DFT results

With r²SCAN, we obtain for SrAg2In4 [Pnma] a mean atoms-in-molecules (AIM) basin volume for Sr of 19.8 Å^3, a mean atoms-in-molecules (AIM) basin volume for Ag of 23.9 Å^3 and a mean atoms-in-molecules (AIM) basin volume for In of 25.8 Å^3. Calculations on triclinic Au7MnPd4 [P-1, no. 2] with r²SCAN yield a dNN(Au–Au) of 2.79 Å, a nearest-neighbour Mn–Pd distance of 2.79 Å and a nearest-neighbour Pd–Au distance of 2.81 Å.